Within PBEsol, AgCu3In2 (P3m1) is found to have a density of states within about 0.2 eV of the Fermi energy of 0.320 states/eV per atom, a Drude plasma energy ħω_p averaged over directions of 7.972 eV, a Drude plasma frequency for light polarized in the basal plane of 8.002 eV, an unscreened plasma frequency along c of 7.912 eV, a ρ × λ (directional average) of 8.734 10⁻¹⁶ Ω m² and an in-plane ρλ product of 8.465 10⁻¹⁶ Ω m². Within optPBE-vdW, CuAl4 (R-3m) is found to have a density of states within about 0.2 eV of the Fermi energy of 0.377 states/eV per atom. Ru4CN2O (P2/m) was studied in r²SCAN, where its density of states within about 0.2 eV of the Fermi energy equals 0.897 states/eV per atom. Hf4GaPb (#97) (at the lattice parameters of Hf4AlPb) was studied in r²SCAN, where its density of states within about 0.2 eV of the Fermi energy equals 0.555 states/eV per atom. Within PBEsol, MgZr2Rh3 (#123) is found to have a density of states within about 0.2 eV of the Fermi energy of 0.600 states/eV per atom, a Hill-averaged shear modulus GH of 46.22 GPa, a Hill-averaged Young's modulus of 125.4 GPa, a second-order elastic constant C11 of 185.6 GPa, a second-order elastic constant C12 of 151.7 GPa and a second-order elastic constant C13 of 102.4 GPa. Within HSE06, PtSi2 (#58) is found to have a density of states within about 0.2 eV of the Fermi energy of 0.266 states/eV per atom. Ti4SiC2As (#187) was studied in r²SCAN, where its density of states within about 0.2 eV of the Fermi energy equals 0.396 states/eV per atom. Ga2AlAsSb2 (#119) ([110] axis strained uniaxially by -3%) was studied in r²SCAN, where its density of states within about 0.2 eV of the Fermi energy equals 0.347 states/eV per atom. Sr2IrRuFe2Si4 (C222) was studied in HSE06, where its density of states within about 0.2 eV of the Fermi energy equals 0.323 states/eV per atom, its spin polarization ratio near the Fermi energy equals 12.91 % and its maximum site-projected spin moment equals 2.471 μB. Within TM, SrPt2Zn3 (#191) is found to have a density of states within about 0.2 eV of the Fermi energy of 0.351 states/eV per atom. ZrV4W (#216) was studied in LDA, where its density of states within about 0.2 eV of the Fermi energy equals 1.508 states/eV per atom. FeCo4Ge3 (P4/mmm) was studied in r²SCAN, where its density of states within about 0.2 eV of the Fermi energy equals 0.289 states/eV per atom, its spin polarization ratio near the Fermi energy equals 15.57 % and its maximum site-projected spin moment equals 3.179 μB. Within r²SCAN, HfFe4Pd (#216) ([110], [001] shear strain component = +2.25%) is found to have a density of states within about 0.2 eV of the Fermi energy of 0.731 states/eV per atom, a spin polarization ratio near the Fermi energy of -66.57 %, a maximum site-projected spin moment of 2.655 μB, a strain energy per atom of 1.960 meV per atom and a τ of 2.079 GPa. Within LDA, Pt3SSe3Te2 (#156) (remark: doubtful: it relaxed to a cell whose proportions differ from the given one's by over 8%) is found to have a density of states within about 0.2 eV of the Fermi energy of 0.377 states/eV per atom. Within PBEsol, PdO2F (#20) is found to have a density of states within about 0.2 eV of the Fermi energy of 0.482 states/eV per atom, a Hill-averaged shear modulus GH of 28.45 GPa, a Hill-averaged Young's modulus of 75.92 GPa, a Poisson's ratio νH in the Hill approximation of 0.334, a longitudinal sound velocity vl (polycrystalline) of 4.471 km/s and a vt (polycrystal) of 2.231 km/s. In2Se (P-3m1) was studied in LDA, where its density of states within about 0.2 eV of the Fermi energy equals 0.299 states/eV per atom and its average electron speed at the Fermi level equals 8.982 10⁵ m/s. Within r2SCAN+rVV10, 2H-vanadium disulfide is found to have a density of states within about 0.2 eV of the Fermi energy of 0.164 states/eV per atom, a spin polarization ratio near the Fermi energy of -54.09 % and a maximum site-projected spin moment of 1.005 μB. Within HISS, Mg2La3In (#65) is found to have a density of states within about 0.2 eV of the Fermi energy of 0.818 states/eV per atom. HfGa2 (#191) was studied in r2SCAN+SOC, where its density of states within about 0.2 eV of the Fermi energy equals 0.135 states/eV per atom. WC (Cmcm) was studied in r²SCAN, where its density of states within about 0.2 eV of the Fermi energy equals 0.415 states/eV per atom and its average electron speed at the Fermi level equals 7.442 10⁵ m/s. Co2NiGe2 (#160) ([11-20] axis strained uniaxially by -0.8%) was studied in AM05, where its density of states within about 0.2 eV of the Fermi energy equals 0.503 states/eV per atom. Within HSE06, Sr2Cu (I4/mmm) (on the lattice of Sr2Au) (remark: doubtful) is found to have a density of states within about 0.2 eV of the Fermi energy of 0.807 states/eV per atom and an average electron speed at the Fermi level of 4.637 10⁵ m/s. Within HISS, AgAuSn8 (#21) is found to have a density of states within about 0.2 eV of the Fermi energy of 0.385 states/eV per atom. Within PBEsol, PtTeSe (#31) is found to have a density of states within about 0.2 eV of the Fermi energy of 0.590 states/eV per atom, a Drude plasma energy ħω_p averaged over directions of 3.102 eV and a ρ × λ (directional average) of 20.02 10⁻¹⁶ Ω m².